Calculated properties

| crystal | space group | system | theory | remark | log₁₀(N_vac/N_host) for a trapped Br fraction of 0.5 at T = 100 °C | log₁₀(N_vac/N_host) for a trapped Br fraction of 0.5 at T = 400 °C | log₁₀(N_vac/N_host) for a trapped Br fraction of 0.5 at T = 800 °C |
|---|---|---|---|---|---|---|---|
| TaN (tantalum nitride) | No. 189 | V_N–Br complex | RPBE on rescaled r2SCAN geometries | not checked against measurements; the small cell strains the interstitial, raising its energy | -43.7 | -24.2 | -15.2 |